First-principles data

When F migration by the interstitial mechanism in CoSi (P213) (at the highest saddle for diffusion in three dimensions, F next to 2 Si and 2 Co) is calculated with r²SCAN, the nearest F–Si separation is 1.76 Å, the nearest F–Co separation is 1.99 Å, the F offset from the nearest ideal Si position is 1.37 Å and the F jump distance is 2.29 Å.
When the F interstitial at the (101) twin boundary of MnP-type NiSi (solute concentration per unit boundary area: 0.99 nm⁻²) is calculated with r²SCAN (remark: a lower structure may exist), the nearest-neighbour F–Si spacing (minimum) is 1.74 Å, the nearest-neighbour F–Ni spacing (minimum) is 2.00 Å, the F solute Bader net charge is -0.90 e and the dilation normal to the GB plane relative to the clean GB is 0.07 Å.
We ran r²SCAN on F in an interstitial position (Fᵢ) in Mo₃Si (Pm3̄n, #223) (another low-lying interstitial site, fluorine adjacent to 1 silicon and 3 molybdenum atoms, 1.35 Å from the nearest silicon position in the perfect crystal) and found that its nearest F–Si separation is 1.76 Å and its nearest F–Mo separation is 2.15 Å.
We ran r²SCAN on one F atom captured by the Si monovacancy in Pd₂Si (P6̄2m, #189) (the lowest of the inequivalent Si sites, F next to 1 Si, host Si displaced off the lattice sites) and found that its nearest F–Si separation is 1.74 Å and its F–vacancy distance (vacancy on the nearest ideal Si site) is 0.72 Å.
When F in an interstitial position (Fᵢ) in Ni₂Si (Pnma, #62) (ground-state configuration, F adjacent to 1 Si and 3 Ni) is calculated with r²SCAN, the nearest F–Si separation is 1.73 Å, the nearest F–Ni separation is 2.04 Å and the F offset from the nearest ideal Si position is 1.30 Å.
When F in an interstitial position (Fᵢ) in RuSi (Pm3̄m, #221) (lowest-energy site, F coordinated by 1 Si, host Si pushed off lattice sites) is calculated with r²SCAN, the nearest F–Si separation is 1.58 Å and the F–vacancy distance (vacancy on the nearest ideal Si site) is 0.75 Å.
When one F atom captured by the Ni monovacancy in Ni₃Si (Pm3̄m, #221) (F with 1 Si and 2 Ni neighbors) is calculated with r²SCAN, the nearest F–Si separation is 1.78 Å, the nearest F–Ni separation is 2.06 Å and the F–vacancy distance (vacancy on the nearest ideal Ni site) is 0.96 Å.
We ran r²SCAN on interstitial F at the (131) twin boundary of C54-TiSi₂ (1.37 solute atoms nm⁻², cell setting with a shortest and c longest) and found that its nearest-neighbour F–Si spacing (minimum) is 1.83 Å, its nearest-neighbour F–Ti spacing (minimum) is 2.09 Å, its F solute Bader net charge is -0.94 e and its dilation normal to the GB plane relative to the clean GB is 0.14 Å.
We ran r²SCAN on F migration by the interstitial mechanism in TaSi2 (P6222) (at the highest saddle for diffusion in three dimensions, F next to 2 Si and 1 Ta) and found that its nearest F–Si separation is 1.83 Å, its nearest F–Ta separation is 2.07 Å, its F offset from the nearest ideal Si position is 1.40 Å and its F jump distance is 2.39 Å.